With PBE0-D3(BJ)//ωB97X-D3(BJ), we obtain for the gas-phase dissociative electron attachment e⁻ + RuMe(CO) → Ru(CO)⁻ + CH3 (remark: not checked against measurements) a 0 K thermochemical threshold energy of 1.25 eV.
Calculations on an O atom (neighbours Ga at 1.85 Å (which has 3 O), In at 2.10 Å (5 O), In at 2.14 Å (5 O); 2.1 Å from the defect) at an O vacancy (charge +1; the missing O was bonded to 3 In and 1 Ga; nearest metals Ga at 1.5 Å, In at 1.9 Å, In at 2.3 Å, In at 2.9 Å and Ga at 3.7 Å) in amorphous multicomponent oxide with In, Ga and Zn cations in a mole ratio of 3:2:1 with HSE06 on r2SCAN geometries (remark: not checked against measurements; a learned potential made the glass; this form is never the stable one in HSE06) yield an oxygen-17 isotropic hyperfine coupling (HFC) of -50.8 MHz, a smallest-magnitude principal value of the ¹⁷O hyperfine tensor of -40.3 MHz, a ¹⁷O HFC tensor principal value of intermediate magnitude of -40.8 MHz and a ¹⁷O hyperfine principal value (largest in magnitude) of -71.3 MHz.
Calculations on one P atom filling a single Ni vacancy 1.7 Å beneath the Ni/Si-terminated (111) facet of NiSi (lattice parameters b < a < c, P moves off the lattice site on relaxation) with r2SCAN+rVV10 on rescaled rev-vdW-DF2 geometries (remark: the same calculation in rev-vdW-DF2 missed its lab check on pure metals; a host atom moved far off its site; metastable, as the impurity lies over 1 eV lower away from the site) yield a P-for-Ni substitutional energy with μ(P) = E(PH3, gas) − (3/2)E(H2, gas) and μ(Ni) = E(FM bulk Ni) per atom of 1.65 eV and an energy change on moving the impurity to this site from an equivalent site 4.0 Å below the surface of -0.95 eV.
With DFT (r2SCAN), we obtain for mercury on the zirconium site in baddeleyite (ZrO2) (charge-state-specific ground-state geometry) (remark: not checked against measurements) a lowest principal value of the defect elastic dipole, q = -2, Fermi energy at the valence-band maximum (expansion positive) of 6.8 eV, a second-largest principal value of the elastic dipole tensor Pij at q = -2 with the Fermi level at the valence band edge (positive sign for expansion) of 12.2 eV and a maximum eigenvalue of the elastic dipole tensor Pij for q = -2 and EF = E_VBM (positive = expansive) of 17.9 eV.
Calculations on loss of Br⁺ from gas-phase AsBr2⁺ leaving neutral AsBr with ωB97M-V//ωB97X-D3(BJ) (remark: not checked against measurements) yield an energy change on dissociation at 0 K of 5.82 eV.
Calculations on the reaction Pt(CH3)2* → Pt(CH3)* + CH3* on Si-terminated PtSi(011) (axes b < a < c) with rev-vdW-DF2 (remark: this method puts whole depositions too far uphill; a pose with a barely broken bond is lower) yield a reaction energy E_rxn, non-interacting separate adsorbates of -0.85 eV.
Calculations on the formation of cyclo[CCCCHCH]* and H* from cyclo[CCCHCHCH]* on the Sc/Si-terminated ScSi(010) slab (bulk axes c < a < b) with harmonic transition-state theory on r2SCAN+rVV10//rev-vdW-DF2 (remark: the same calculation in rev-vdW-DF2 missed its lab check on barriers; the barrier may be too low, as DFT didn't follow the whole path) yield a base-10 logarithm of the forward reaction rate constant in s⁻¹ at 200 °C of -1.4, a base-10 logarithm of the forward reaction rate constant in s⁻¹ at 300 °C of 1.0, a base-10 logarithm of the forward reaction rate constant in s⁻¹ at 400 °C of 2.8 and a common logarithm of the rate constant of the back reaction in s⁻¹ per site, at 300 °C and unit coverages of 2.3.
Calculations on an additional sodium atom in the amorphous Y2Si2O7 matrix (charge +1, Fermi level at the gap centre, ⟨lowest-energy site⟩ averaged over the simulation cells) with DFT (r2SCAN) (remark: not checked against measurements; a learned potential made the glass; the glass settled further in some cells) yield a heat of solution relative to bulk Na of -2.00 eV and a solution energy referenced to the isolated Na atom of -3.08 eV.